## Nb (niobium) (space group Im-3m), freestanding (111) thin film (t = 2.97 nm), 31 atomic layers thick, [10-1] transport direction, T = 300 K
RPBE on rescaled r²SCAN geometries results
remark: not checked against measurements; a slightly lower magnetic state may exist
width-normalised ballistic conductance for a chemical potential shift of -0.2 eV: 34.7 G₀/nm
width-normalised ballistic conductance for a chemical potential shift of -0.1 eV: 31.7 G₀/nm
width-normalised ballistic conductance for a chemical potential shift of +0.1 eV: 26.7 G₀/nm
width-normalised ballistic conductance for a chemical potential shift of +0.2 eV: 24.6 G₀/nm

## bixbyite dysprosium oxide, substitutional Cl impurity at the O site (Cl_O)
DFT-r2SCAN results
net atomic charge of Cl from Bader analysis, defect charge state +1: -0.75 e

## InGaZnO4 (space group P2/m), Ga on Zn's site next to N on O's site, with its cations ordered, in its lowest form at each charge
DFT-r2SCAN results
remark: not checked against measurements
lowest principal value of the force dipole tensor at defect charge q = 0 (positive when it dilates the crystal): -2.1 eV
second-largest principal component of the elastic dipole tensor for charge state 0 (positive if the defect expands the lattice): -1.8 eV
largest eigenvalue of the defect force-dipole tensor at charge 0 (positive when the defect expands the lattice): 1.1 eV

## Al (space group Fm-3m), Mn-Mn pair (Mn on Al's site), 108-site supercell, 4.87 Å apart, on lattice sites 4.88 Å apart, sharing 2 host neighbours, antiparallel moments
RPBE on rescaled r²SCAN geometries results
remark: the same calculation in r2SCAN missed its lab check on indium's pairs in Cu and Ag; takes r2SCAN's k-mesh correction, which is too large for this functional; may not be converged with the k-mesh
binding energy of the complex (positive if association is favoured): 0.090 eV

## C2/Rh(111)
r²SCAN+rVV10//rev-vdW-DF2 results
remark: the same calculation in rev-vdW-DF2 missed its lab check; the slab's lower magnetic state isn't used
formation energy w.r.t. CH4(g) + H2(g): 3.70 eV

## free pair of neutral osmium and platinum atoms, ΔE = E_pair − ΣE_atom, lowest electronic state identified
scalar-relativistic CCSD(T) results
remark: not checked against measurements; lacks spin-orbit coupling, which matters here; less sure, as one determinant describes the pair poorly
interaction energy at a separation of 2 Å: -1.748 eV
interaction energy at a separation of 2.2 Å: -3.101 eV

## Si (silicon), substitutional Ta (Ta_Si), charge +1, atom: Si with 4 Si at 2.36 to 2.43 Å and 1 Ta at 3.16 Å, 3.2 Å from the defect
PBEsol ΔSCF on r²SCAN geometries results
remark: such values missed their lab check; one k-point can split like atoms by about 0.3 eV; the frozen core may make Si's shifts 10 to 20% too large
Si 2p core-level shift relative to the perfect crystal: 0.43 eV

## gas-phase reaction PbH → Pb + H
CCSD(T)//PBE0-D3(BJ) results
remark: spin-orbit coupling is treated only roughly
bond dissociation enthalpy at 298 K: 178.6 kJ/mol

## bond-switching model of amorphous SiO2 at normal density, one Kr atom
r²SCAN on r²SCAN+rVV10 geometries results
remark: the same calculation in r2SCAN+rVV10 missed its lab check on average over such films; the glass is a bond-switching model
median permeation activation energy EP (5 cells, maximum along the most favorable pathway through the glass, measured from the free gas): 1.79 eV
median diffusion activation energy ED (5 cells, maximum along the most favourable pathway through the glass, measured from the most stable site): 1.74 eV

## the second intermediate in the aqueous cleavage of the Si-N bond of Si(NH2)3-NHSiH3 (a cluster model of silicon nitride) by water (helped by H2PO4⁻), 3 further explicit waters, etchant at 1 mol/L, associative path; at this point: adduct
ωB97M-V/SMD//B3LYP-D4 results
Wiberg bond order between the central Si and the leaving N: 0.77
intrinsic atomic orbital (IAO) charge on the Si center: 1.73 e
IAO charge on the leaving N: -1.17 e
Wiberg bond order of the new Si–O bond: 0.60

## clean AlN(10-10), etch step Br2(g) → Br (on 1 Al and 1 N) + Br (on 1 Al) (Br2 breaking its Br-Br bond), 0.93 nm² supercell
HSE06-D3(BJ)//r²SCAN+rVV10 results
remark: not checked against measurements; a lower path may exist
reaction barrier measured from the adsorbed initial state: 0.05 eV
barrier height relative to the separated reactants: -1.55 eV
activation energy of the reverse reaction: 1.30 eV

## clean bixbyite Y2O3(111), reaction Y(hfac)3* + 3 H* (on O) → Y vacancy holding 3 H + Y(hfac)3(g) at a top Y atom (originally bonded to 5 O), surface unit cell of 1.94 nm²
rev-vdW-DF2//r²SCAN+rVV10 results
remark: not checked against measurements; a state may be metastable
E_des(etch product): 5.44 eV